Calculated properties

formula; symmetry; system; functional; remark; result
InH2F; No. 123; uniaxially strained by +1.5% along [001], zero transverse strain; optB86b-vdW; -; DOS near E_F (about ±0.2 eV) 0.068 states/eV per atom
Sr2CoMnO5 (strontium cobalt manganese oxide); No. 123; uniaxially strained by +2.4% along [001], zero transverse strain; revPBE; -; "DOS near E_F (about ±0.2 eV) 0.660 states/eV per atom; spin polarization near E_F -71.04 %; largest local spin magnetic moment μ_spin 3.248 Bohr magnetons; E(ε) − E(0) 4.892 meV per atom; uniaxial stress σ (positive in tension) 4.681 GPa"
CdAu3 intermetallic; No. 221; -; LDA; doubtful; "DOS near E_F (about ±0.2 eV) 0.307 states/eV per atom; average Fermi velocity 10.93 10⁵ m/s"
Pb2ZrNbO6 (lead zirconium niobium oxide); No. 123; -; revTPSS; -; DOS near E_F (about ±0.2 eV) 0.367 states/eV per atom
Ti2TaHfSi4 (titanium tantalum hafnium silicide); No. 47; +2% equibiaxial strain in (001); PBE; -; "DOS near E_F (about ±0.2 eV) 0.570 states/eV per atom; E(ε) − E(0) 5.462 meV per atom; average in-plane stress (tensile positive) 2.877 GPa"
SiNbO4; No. 166; -; SCAN; -; DOS near E_F (about ±0.2 eV) 0.339 states/eV per atom
ZrMoN2 (zirconium molybdenum nitride); No. 156; -; PBE; -; DOS near E_F (about ±0.2 eV) 0.534 states/eV per atom
SrPd2As2 (strontium palladium arsenide); No. 139; +3% equibiaxial strain in (001); r2SCAN; doubtful: the k-mesh, or the interpolation on it, may be too coarse; DOS near E_F (about ±0.2 eV) 0.394 states/eV per atom
MgPbB4C4; P2/m; -; PBE; -; DOS near E_F (about ±0.2 eV) 0.113 states/eV per atom
B2 ScAl; Pm-3m; -1.5% biaxial strain in the (001) plane; PW91; -; "DOS near E_F (about ±0.2 eV) 0.407 states/eV per atom; average Fermi velocity 4.385 10⁵ m/s"
W6PtAl intermetallic; No. 200; -; LDA; -; DOS near E_F (about ±0.2 eV) 0.443 states/eV per atom
HfZrN2 (hafnium zirconium nitride); No. 166; -2.25% equibiaxial strain in (0001); r2SCAN; -; "DOS near E_F (about ±0.2 eV) 0.280 states/eV per atom; average Fermi velocity 8.524 10⁵ m/s"